Calculated properties

## Cu2SiSe3 (Cc)
PBEsol+D3(BJ) results
computed smallest direct gap: 0.320 eV